DFT results

formula  symmetry  theory  ρ [g/cc]  mean nearest-neighbour (NN) spacing [Å]  unit-cell parameter a [Å]  lattice parameter c [Å]  mean distance d_avg of the 4 nearest atoms from the Sb site [Å]
ordered In0.5Ga0.5Sb0.25As0.75  R3m  r²SCAN  5.470  2.529  4.249  41.67  2.674